Simulation summary

Q: What does binary-encounter-Bethe (BEB) theory on Hartree-Fock orbitals with an ωB97M-V threshold give for gaseous GeEt3Cl (name: chlorotriethylgermane) (remark: not checked against measurements)?
A: The peak electron-impact TICS is 23.0 Å² and the position of the maximum in the electron ionisation cross-section is 72 eV.

Q: What does DFT-r2SCAN give for hexagonal AlN (P63mc) (wurtzite structure, in compression along [2-1-10], other stresses relaxed) (remark: not checked against measurements; in r2SCAN an instability sets in before the peak)?
A: The ideal compressive strength (first maximum of the true stress) is 262.6 GPa, the compressive strain (L0 − L)/L0 at the stress peak is 29 % and the ratio of theoretical strength to Young's modulus (σth/E) is 0.749.

Task: estimate the r2SCAN molecular dynamics result for the recoil ejection of Ge from the surface of p(2×2) asymmetric-dimer model of clean Ge(100) (kick along the outward normal to the Ge atom, which has 3 Ge-Ge bonds to the surface and is outermost, 1.28 nm² cell at 0 K, one trajectory after a recoil of 6.674 eV).
Answer: ΔE_pot at 144.48 fs 5.11 eV, ΔE_pot at 177.44 fs 5.41 eV and ΔE_pot at 224.69 fs 5.62 eV

Task: estimate the PBEsol on HSE06 geometries result for Al on Si's site next to interstitial Cr in diamond cubic Si (Fd-3m) (charge 0, spin 5/2, about C3v symmetry, nucleus: Si with 4 Si at 2.32 to 2.41 Å and 1 Cr at 2.50 Å, 2.5 Å from the atom with the most spin, mean of 3 alike) (remark: the isotropic part lacks core polarization).
Answer: isotropic HFCC of ²⁹Si 5.32 MHz and anisotropic HF interaction constant b for ²⁹Si (defined by A∥ = a + 2b) 1.01 MHz

Q: What does transition-state theory on optB88-vdW//r2SCAN+rVV10 (no better than guessing on published processes) give for the initial uptake of (benzene)(1,3-cyclohexadiene)ruthenium with no inhibitor on amorphous WO3 with 4.1 OH per nm² (a model of tungsten's native oxide) versus amorphous SiO2 with 4.1 OH per nm² (precursor at 10 Pa) (remark: r2SCAN+rVV10 missed its lab check on sticking probabilities; first steps on ideal surfaces, not a film's selectivity; one patch of a glass that a learned potential made; the limits are for a further step that takes 1 s or no time; the slab has a lower form; this approach missed its lab check on selectivity; uptake on SiO2 may be too low; uptake on oxidised W may be too low)?
A: The lower limit of the base-10 logarithm of the rate of uptake on oxidised W relative to that on SiO2 at 150 °C is -5.4, the lower limit of the base-10 logarithm of the rate of uptake on oxidised W relative to that on SiO2 at 250 °C is -7.5, the lower limit of the base-10 logarithm of the rate of uptake on oxidised W relative to that on SiO2 at 350 °C is -7.9, the upper limit of lg(R_W,ox/R_SiO2) at T = 150 °C is 1.1, the upper limit of lg(R_W,ox/R_SiO2) at T = 250 °C is 4.5 and the upper limit of lg(R_W,ox/R_SiO2) at T = 350 °C is 6.8.

Q: What does DFT-PBEsol give for the band of the umbrella of CH3 bonded to Si (3 modes per cell) at the reacting site after the step O-H* + SiMe3(NMe2) → O-SiMe3* + HNMe2 on hydroxylated (-111) surface of monoclinic ZrO2 with 4.5 bridging OH groups per nm² (1.3 nm² cell) (remark: not checked against measurements; the product may have lower forms)?
A: The infrared intensity I⊥ (per cell, field perpendicular to the surface plane) is 22 km/mol.

Q: What does PBE0-D3(BJ) give for gaseous MoEt6?
A: The μ is 1.22 D, the highest occupied molecular orbital eigenvalue, ε_HOMO is -6.29 eV, the computed ΔE_HOMO-LUMO is 4.55 eV, the ZPE is 1029.1 kJ mol⁻¹, the standard entropy S° at 298 K is 595 J/(mol K) and the harmonic wavenumber of the strongest infrared band is 3030 cm⁻¹.

Q: What does r2SCAN-D4/SMD//B3LYP-D4 give for the aqueous cleavage of the Si-O bond of Si(CH3)2(OH)-OSi(OH)3 (a cluster model of a low-k organosilicate) by OH⁻ (3 further explicit waters, etchant at 1 mol/L, associative path) (remark: this method missed its lab check; the change with temperature is unreliable)?
A: The log10 of the Eyring rate constant per bond (s⁻¹) at 80 °C and 1 M etchant is 0.3.